Simulation summary

With LAK on r²SCAN geometries, we obtain for an H atom (neighbours Zn at 1.79 Å (which has 4 O), Zn at 1.90 Å (3 O), Zn at 2.21 Å (4 O); nearest O at 2.42 and 2.47 Å) with the most spin in its sphere at interstitial H (charge 0; as H on metal; nearest metals Zn at 1.8 Å, Zn at 1.9 Å, Zn at 2.2 Å, Zn at 2.6 Å and Zn at 2.8 Å) in Ga-Zn-O in the amorphous phase (Ga:Zn at. ratio 1:1) (remark: a learned potential made the glass; the structure isn't a minimum in HSE06; this form is never the stable one in HSE06) a s-orbital spin population in the atom's PAW sphere of 0.183 electrons.
Calculations on a Zn atom (neighbours O at 1.91, 2.06, 2.06 and 2.22 Å; H at 1.61 Å; nearest metal In at 2.94 Å; 1.61 Å from the defect) at interstitial H (charge 0; as H on metal; nearest metals Zn at 1.6 Å, In at 2.0 Å, Zn at 2.5 Å, Zn at 2.7 Å and Ga at 3.0 Å) in InGaZnO4 in the amorphous phase with r²SCAN (remark: a learned potential made the glass; the structure isn't a minimum in HSE06; this form is never the stable one in HSE06) yield a s-orbital spin population in the atom's PAW sphere of -0.001 electrons, an α minus β p-electron population in the atom's PAW sphere of -0.004 electrons and an atomic d spin population ρ_d within the PAW radius of 0.089 electrons.
Calculations on an O atom (neighbours Ga at 1.91 Å (which has 5 O), Zn at 1.97 Å (4 O), In at 2.17 Å (6 O), Zn at 2.34 Å (5 O); 2.36 Å from the defect) at interstitial H (charge 0; as H on metal; nearest metals Ga at 1.9 Å, Zn at 2.6 Å, Ga at 2.7 Å, Ga at 2.8 Å and In at 2.9 Å) in amorphous In-Ga-Zn oxide (In:Ga:Zn = 2:1:1) with HSE06 on r²SCAN geometries (remark: a learned potential made the glass; this form is never the stable one in HSE06) yield a s-orbital spin population in the atom's PAW sphere of 0.003 electrons and an α minus β p-electron population in the atom's PAW sphere of 0.135 electrons.
With HSE06 on r²SCAN geometries, we obtain for an In atom (neighbours O at 2.13, 2.17, 2.17, 2.18, 2.21 and 2.31 Å; nearest metal Zn at 3.01 Å; 3.83 Å from the defect) at interstitial H (charge 0; as H on metal; nearest metals Zn at 1.7 Å, Zn at 2.0 Å, Ga at 2.6 Å, Ga at 3.3 Å and In at 3.3 Å) in a-InGaZnO (In:Ga:Zn = 1:1:2) (remark: a learned potential made the glass; the structure isn't a minimum in HSE06; this form is never the stable one in HSE06) a s-orbital spin population in the atom's PAW sphere of -0.003 electrons, an α minus β p-electron population in the atom's PAW sphere of -0.002 electrons and an atomic d spin population ρ_d within the PAW radius of 0.001 electrons.
With r²SCAN, we obtain for a Ga atom (neighbours O at 1.86, 1.88 and 1.89 Å; nearest metal Ga at 3.05 Å; 1.75 Å from the defect) with the most spin in its sphere at an O vacancy (charge +1; the missing O was bonded to 1 In and 2 Ga; nearest metals Ga at 1.8 Å, Ga at 1.9 Å, In at 2.0 Å, Ga at 3.0 Å and Ga at 3.3 Å) in In-Ga-O in the amorphous phase (In:Ga at. ratio 1:2) (remark: a learned potential made the glass; this form is never the stable one in HSE06) a s-orbital spin population in the atom's PAW sphere of 0.097 electrons, an α minus β p-electron population in the atom's PAW sphere of 0.082 electrons and an atomic d spin population ρ_d within the PAW radius of 0.009 electrons.
Calculations on an O atom (neighbours Ga at 1.82 Å (which has 3 O), Ga at 1.91 Å (5 O), Zn at 1.97 Å (5 O); 2.67 Å from the defect) at an O vacancy holding one H (charge 0; as H on metal; the missing O was bonded to 2 Ga and 1 Zn; nearest metals Ga at 1.7 Å, Ga at 1.8 Å, Zn at 2.4 Å, Ga at 2.9 Å and Ga at 3.1 Å) in amorphous Ga-Zn oxide (Ga:Zn = 5:1) with r²SCAN (remark: a learned potential made the glass; this form is never the stable one in HSE06) yield a s-orbital spin population in the atom's PAW sphere of 0.003 electrons and an α minus β p-electron population in the atom's PAW sphere of 0.062 electrons.
Calculations on a Zn atom (neighbours O at 1.92, 1.94, 2.03 and 2.14 Å; H at 1.83 Å; nearest metal Zn at 2.79 Å; 1.83 Å from the defect) at interstitial H (charge 0; as H on metal; nearest metals Zn at 1.7 Å, Zn at 1.8 Å, Zn at 1.9 Å, Zn at 2.8 Å and Zn at 3.5 Å) in Ga-Zn-O in the amorphous phase (Ga:Zn at. ratio 1:2) with HSE06 on r²SCAN geometries (remark: a learned potential made the glass; the structure isn't a minimum in HSE06; this form is never the stable one in HSE06) yield a s-orbital spin population in the atom's PAW sphere of -0.003 electrons, an α minus β p-electron population in the atom's PAW sphere of 0.002 electrons and an atomic d spin population ρ_d within the PAW radius of 0.030 electrons.
With HSE06 on r²SCAN geometries, we obtain for an O atom (neighbours Ga at 1.85 Å (which has 4 O), Zn at 1.93 Å (4 O), Zn at 1.98 Å (5 O); 2.59 Å from the defect) at interstitial H (charge 0; as H on metal; nearest metals Zn at 1.7 Å, Ga at 2.3 Å, Ga at 2.6 Å, Ga at 2.9 Å and Ga at 3.0 Å) in a-InGaZnO (In:Ga:Zn = 1:2:1) (remark: a learned potential made the glass; this form is never the stable one in HSE06) a s-orbital spin population in the atom's PAW sphere of 0.003 electrons and an α minus β p-electron population in the atom's PAW sphere of 0.075 electrons.